DFT results

## Au₂Al₂SSe₃ (space group C2, monoclinic)
PET-OMAD-S (machine-learned potential) results
volume: 22 Å³/atom

## ordered Ba₅Mg₀.₅Cd₀.₅ (space group I4/mmm, tetragonal)
MACE-MPA-0 (machine-learned potential) results
lowest optical phonon at the zone centre (negative if imaginary): 26.16 cm⁻¹

## Cu₂SiSTeSe (space group P2₁, monoclinic)
PET-MAD-S 1.6 (machine-learned potential) results
lowest optical phonon at the zone centre (negative if imaginary): 48.42 cm⁻¹

## AuAg₂ (space group C2/m, monoclinic)
DFT (PBEsol) results
volume: 17 Å³/atom

## BeCN2 (space group I-42d), at 3 GPa
MVS results
calculated smallest direct gap: 5.103 eV

## Co₅Al₄Si (space group P4/mmm, tetragonal)
DFT-LDA results
remark: doubtful: it includes the strain energy of another functional's geometry
formation energy: -0.6 eV/atom

## Hf₅TiS₆ (space group P6̄2m, hexagonal), +2% (0001) biaxial strain, out-of-plane dimension fixed
DFT (r2SCAN) results
mean distance to the nearest neighbour: 2.602 Å
shortest distance from S to its first shell of neighbours: 2.588 Å
longest distance from S to its first shell of neighbours: 2.638 Å

## hexagonal gallium monophosphide, +1.5% (101̄0) biaxial strain, out-of-plane dimension fixed
DFT-LDA results
energy relative to the unstrained cell: 5.978 meV/atom
mean in-plane stress, positive in tension: 3.130 GPa